DFT results

compound & symmetry & method & Hill-averaged shear modulus G$_{H}$ [GPa] & isotropic Young's modulus in the Voigt–Reuss–Hill (VRH) scheme [GPa] & elastic stiffness c11 [GPa] & elastic stiffness c12 [GPa] & elastic stiffness c13 [GPa] & elastic stiffness c33 [GPa] \\
\hline
Ti$_{2}$CSb & P6$_{3}$/mmc & PET-MAD-S 1.6 (machine-learned potential) & 73.50 & 184.0 & 203.5 & 77.38 & 65.16 & 300.7 \\